At the hybrid DFT (HSE06) level, a beryllium-on-indium substitution paired with an oxygen-on-phosphorus substitution in InP (indium phosphide) (in its lowest form at each charge) shows a (+2/0) charge transition level above the VBM at -1.5% hydrostatic volume change of 0.128 eV, a (+2/0) charge transition level above the VBM at +1.5% hydrostatic volume change of 0.437 eV, a charge transition level ε(+2/0) relative to the VBM at -2% biaxial strain in the (001) plane, most favorable defect orientation of 0.083 eV, a charge transition level ε(+2/0) relative to the VBM at +2% biaxial strain in the (001) plane, most favorable defect orientation of 0.382 eV, a (+2/0) charge transition level above the VBM at -1% strain under uniaxial stress along [110], most favorable defect orientation of 0.185 eV and a (+2/0) charge transition level above the VBM at +1% strain under uniaxial stress along [110], most favorable defect orientation of 0.290 eV.